- amorphous ternary oxide containing indium and zinc in a mole ratio of 2 to 1, O atom (bonded to 1 In and 3 Zn at 1.95 to 2.18 Å), defect-free, quenched sample 4: LAK on r2SCAN geometries (remark: such values missed their lab check; a learned potential made the glass) ¹⁷O C_Q 2.80 MHz
- amorphous multicomponent oxide with In, Ga and Zn cations in a mole ratio of 1:3:6, O atom (bonded to 4 Zn; 3.46 Å from the defect) at interstitial H (charge -1; as a hydroxyl; nearest metals Zn at 2.6 Å, Zn at 2.6 Å, Zn at 2.6 Å, Ga at 2.7 Å and Zn at 2.7 Å): HSE06 on r2SCAN geometries (remark: such values missed their lab check; a learned potential made the glass; metals trap two of the electrons, and in HSE06 such forms are almost never as stable as charge +1; includes a lasting rearrangement of the glass; the sign means little, as η is near 1) ¹⁷O C_Q -2.21 MHz
- amorphous ternary oxide containing indium and gallium in a mole ratio of 1 to 1, O atom (bonded to 1 In and 2 Ga at 1.83 to 2.13 Å), defect-free, quenched sample 6: LAK on r2SCAN geometries (remark: such values missed their lab check; a learned potential made the glass) ¹⁷O C_Q 3.79 MHz
- amorphous ternary oxide containing indium and gallium in a mole ratio of 1 to 5, O atom (bonded to 3 Ga; 3.78 Å from the defect) at interstitial H (charge -1; as a hydroxyl; nearest metals Ga at 2.4 Å, Ga at 2.5 Å, Ga at 2.5 Å, Ga at 2.7 Å and Ga at 2.8 Å): HSE06 on r2SCAN geometries (remark: such values missed their lab check; a learned potential made the glass; metals trap two of the electrons, and in HSE06 such forms are almost never as stable as charge +1) ¹⁷O C_Q 6.27 MHz